Simulation summary

crystal  symmetry  system  theory  remark  result  experiment
Fe4Ni  C2/m, No. 12  (100) facet, d_slab = 5.7 Å  DFT (PBEsol)  -  average distance from each atom to its closest neighbor 2.362 Å; z_max − z_min of the slab's atomic positions 4.655 Å; minimum interatomic distance 2.327 Å  -
MgZnO2  P3m1, No. 156  point defect V_O^{×} (next to 1 Mg and 3 Zn), in-plane strain: +1.5% biaxial, plane: (0001), cell size: 36 atoms, μi = μi(pure element)  SevenNet-l3i5 (machine-learned potential)  -  E_f 4.6 eV  -
Te5Se3  Pm-3m, No. 221  -  DFT (PBEsol)  -  formation enthalpy 0.0 eV/atom  -
NbReS4  -  point defect Ta_Nb in a sheet, 16.7% Ta doping  DFT (PBE)  -  conduction band minimum below the vacuum level 4.3 eV  -
La2Ni2In  P4/mbm, No. 127  -  DFT (PBEsol)  -  mean density of states in a window of roughly ±0.4 eV centred on EF 0.718 states/eV per atom  -
anatase-type SnO2  I41/amd, No. 141  (100) facet, d_slab = 8.0 Å  PBE+D3(BJ)  -  conduction band minimum below the vacuum level 5.1 eV  SnO2 (P42/mnm): electron affinity = 4.5 eV
Al2AsSb  R3m  (11-20) surface, 8.4 Å film  DFT (PBEsol)  -  VBM depth below vacuum 5.1 eV  -
Ge5C3  P-43m, No. 215  -  DFT (r2SCAN)  -  incompressibility 137 GPa  -
WMo  Cmmm, No. 65  (010) facet, d_slab = 4.4 Å  RPBE  doubtful: it includes the strain energy of another functional's geometry  surface formation energy 2.8 J/m^2  -
WAsI  Pm, No. 6  -  rev-vdW-DF2  -  calculated energy band gap 0.0 eV  -
MoTe2  -  2D form  DFT (PBEsol)  -  VBM depth below vacuum 4.9 eV  -
Hf3TiSe8  P2/m, No. 10  point defect Br_Se (site 3 of 4), substitution level 1/16  SevenNet-l3i5 (machine-learned potential)  doubtful: it includes the strain energy of another functional's geometry  ΔE_sub -0.3 eV  -